First-principles data

[DFT (r2SCAN)] Mo₂SSe₂Te, antimony substitutional on selenium (site 2 of 2) in a sheet, substituted fraction x = 1/12: substitution energy = 2.05 eV
[hybrid DFT (HSE06)] tetragonal ScCoAl₅ (space group P4/mmm), manganese substitutional on cobalt, substituted fraction x = 1/4: substitution energy = 2.58 eV
[SevenNet-0 (machine-learned potential)] cubic VMnFeAl (space group F4̄3m), germanium substitutional on aluminum, substituted fraction x = 1/8: substitution energy = -0.04 eV
[hybrid DFT (HSE06)] orthorhombic Hf₃Co₃Ga (space group Cmcm), tin substitutional on gallium, substituted fraction x = 1/6 (remark: doubtful: it includes the strain energy of another functional's geometry): substitution energy = 0.74 eV
[DFT (LDA)] rhombohedral SnSi₅C₆ (space group R3), nitrogen substitutional on carbon (site 2 of 4), substituted fraction x = 1/24 (remark: doubtful: it includes the strain energy of another functional's geometry): substitution energy = -0.39 eV
[mBEEF] rhombohedral Ga₇N₃As₄ (space group R3), oxygen substitutional on nitrogen, substituted fraction x = 1/6 (remark: doubtful: it includes the strain energy of another functional's geometry): substitution energy = -1.39 eV
[PBEsol+D3(BJ)] rock-salt indium monotelluride, lutetium substitutional on indium, substituted fraction x = 1/16 (remark: doubtful: it includes the strain energy of another functional's geometry): substitution energy = -1.74 eV
[r2SCAN-L] Pt5SnSb (space group P4/mmm), Si substituting for Sb, 1 in 4 (remark: doubtful: it includes the strain energy of another functional's geometry): substitution energy = -0.78 eV
[r2SCAN+SOC] CaCu2O3 (space group Pmmn), Sb substituting for Ca, 1 in 8 (remark: doubtful: it includes the strain energy of another functional's geometry): substitution energy = 4.87 eV
[hybrid DFT (HSE06)] antiperovskite La₃AlN, germanium substitutional on aluminum, substituted fraction x = 1/8: substitution energy = -0.72 eV
[DFT-PBEsol] Sr3CaF8 (space group I4/mmm), Ag substituting for Ca, 1 in 4: substitution energy = 9.46 eV
[MACE-MPA-0 (machine-learned potential)] ThCr2Si2-type SrRh₂As₂, lead substitutional on arsenic, substituted fraction x = 1/10: substitution energy = 1.08 eV
[hybrid DFT (HSE06)] Ca2GaAl (space group Cmcm), Zn substituting for Al, 1 in 8 (remark: doubtful: it includes the strain energy of another functional's geometry): substitution energy = 0.09 eV
[DFT-PBEsol] rhombohedral ZnReF₆ (space group R3̄), silver substitutional on zinc, substituted fraction x = 1/4: substitution energy = 2.62 eV
[r2SCAN+SOC] trigonal CoAgAl₃ (space group P3m1), tin substitutional on aluminum (8-fold site), substituted fraction x = 1/18: substitution energy = 0.59 eV
[MACE-MPA-0 (machine-learned potential)] tetragonal UCo₂Ge₂ (space group I4/mmm), nickel substitutional on cobalt, substituted fraction x = 1/10: substitution energy = -0.05 eV
[vdW-DF-cx] monoclinic In₄Al₂NP₅ (space group Pm), tin substitutional on phosphorus (site 4 of 5), substituted fraction x = 1/10 (remark: doubtful: it includes the strain energy of another functional's geometry): substitution energy = 1.85 eV
[hybrid DFT (HSE06)] tetragonal Cu₂TlInS₄ (space group I4̄), silicon substitutional on thallium, substituted fraction x = 1/4 (remark: doubtful: it includes the strain energy of another functional's geometry): substitution energy = -0.08 eV
[MACE-MPA-0 (machine-learned potential)] Rb2NaTlF6 (space group Fm-3m), Pb substituting for Tl, 1 in 4: substitution energy = -0.73 eV
[DFT-PBEsol] cubic sodium nitride (space group Pm3̄m), phosphorus substitutional on nitrogen, substituted fraction x = 1/8: substitution energy = -1.33 eV
[SG4] Ti5Sn3 (space group P63/mcm), La substituting for Ti (15-fold site), 1 in 20 (remark: doubtful: it includes the strain energy of another functional's geometry): substitution energy = 0.46 eV
[DFT-PBEsol] TiTa2W5 (space group I4/mmm), Sc substituting for Ti, 1 in 4: substitution energy = 1.24 eV
[DFT-PBEsol] ordered inverse spinel magnesium orthotitanate, bismuth substitutional on titanium, substituted fraction x = 1/4: substitution energy = 7.53 eV
[r2SCAN+D3(BJ)] TaNb2WS8 (space group R3m), Se substituting for S (site 5 of 8), 1 in 24: substitution energy = 0.56 eV